- hydrogen interstitial (H_i) in amorphous In-Si oxide with In:Si = 5:1, mean of the samples: HISS (remark: a learned potential made the glass; not checked against measurements) transition level below conduction band (+1/-1, between each charge's most stable site, counting only the hydride at -1) -0.67 eV
- a-In-Ga-Zn-O (In:Ga:Zn = 2:3:1) containing an O_i defect, site whose relaxed q = 0 state is a peroxy group, bonds in Å: first O to Ga 1.97, In 2.33 and In 2.57, second O to In 2.28 and 2.43: r2SCAN meta-GGA (remark: a learned potential made the glass; not checked against measurements, and a related check on crystals missed; the RPA puts such levels lower in energy; one site in one model) transition level below conduction band (0/-2) 1.01 eV
- interstitial H in amorphous In2O3 (in cells of 150 atoms), 150-atom sample no. 1: HSE06 hybrid DFT (remark: a learned potential made the glass; not checked against measurements; the RPA puts such levels lower in energy) transition level below conduction band (+1/-1, between each charge's most stable site, counting only the hydride at -1) -1.51 eV, transition level below conduction band (+1/-1, between each charge's most stable site) -0.90 eV
- interstitial H in amorphous In-Ge oxide (In:Ge = 5:1), mean over sites: r2SCAN meta-GGA (remark: a learned potential made the glass; not checked against measurements; the RPA puts such levels lower in energy; some of its traps are shallow in r2SCAN, and may ionise in a larger cell) transition level below conduction band (+1/-1) -1.08 eV, transition level below conduction band (+1/-1, after any downhill hop at each charge) -1.09 eV
- F on O's site in amorphous In-Zn oxide (In:Zn = 2:1), at an O site originally bonded to In at 2.05 Å, In at 2.11 Å, In at 2.13 Å: DD-PBE0 (remark: a learned potential made the glass; not checked against measurements; one site in one model; one of its charges may have a lower form; includes a lasting rearrangement of the glass) transition level below conduction band (+1/-1) -0.31 eV
- substitutional F on the O site in amorphous In-Ga-O (In:Ga = 2:1), in place of an O atom that was bonded to two Ga (1.87, 1.89 Å) and two In (2.41, 2.47 Å): HSE06 hybrid DFT (remark: a learned potential made the glass; not checked against measurements; one site in one model; one of its charges may have a lower form; includes a lasting rearrangement of the glass) transition level below conduction band (+1/-1) -0.55 eV
- hydrogen interstitial (H_i) in amorphous In-W oxide with In:W = 5:1, simulation cell of 165 atoms, sample ID 1: HISS (remark: a learned potential made the glass; not checked against measurements) transition level below conduction band (+1/-1, between each charge's most stable site, counting only the hydride at -1) -0.37 eV, transition level below conduction band (+1/-1, between each charge's most stable site) 0.01 eV
- interstitially incorporated O2 molecule in amorphous indium-gallium oxide (In:Ga molar ratio of 3:1), next to a void, where at charge 0 it settles as molecular O2 in the triplet state, both O atoms lacking bonds to metal cations: DD-PBE0 (remark: a learned potential made the glass; not checked against measurements, and a related check on crystals missed; one site in one model) transition level below conduction band (0/-2) 0.62 eV, transition level below conduction band (0/-1) 0.74 eV, transition level below conduction band (-1/-2) 0.50 eV